Compound; Space group; Method; Formation energy per atom [eV atom⁻¹]
Rb2FeO3; Cmcm, no. 63; r2SCAN+U; -1.5
Li6GeS; I41/amd, no. 141; DFT-r2SCAN; -0.7
RbCuCr2O8; C2/m, no. 12; DFT-r2SCAN; -1.6
HfSnO4; P2/c, no. 13; DFT-HSE06; -2.6
BaMgTiO4; P63, no. 173; DFT-r2SCAN; -3.2
Cs2ZrO3 (cesium metazirconate); Cmcm, no. 63; DFT-r2SCAN; -2.7
Li4Ir3SnC; R3, no. 146; DFT-r2SCAN; -0.2
(C2H6SBr)2(TeBr6); P-1, no. 2; r2SCAN+D4; -0.2
antifluorite dirubidium selenide; -; r2SCANh; -1.3
Mg2InO2(BO3); P2/m, no. 10; DFT-r2SCAN; -2.6
Zr2TiN; Cmcm, no. 63; DFT-r2SCAN; -0.9
Rb2MnBr5; P4/mmm; r2SCAN+U; -1.3